compound & system & functional & shortest Au–As bond length, q = +1 [Å] & off-center displacement of Au (charge state +1) [Å] & shortest Au–As bond length, q = 0 [Å] & off-center displacement of Au (charge state 0) [Å] & shortest Au–As bond length, q = -1 [Å] & off-center displacement of Au (charge state -1) [Å] \\
\hline
CuAu-ordered AlAs$_2$Ga & gold at the aluminum position ($\mathrm{Au_{Al}}$), ordered alloy & DD-RSH-CAM & 2.53 & 0.04 & 2.48 & 0.11 & 2.50 & 0.05 \\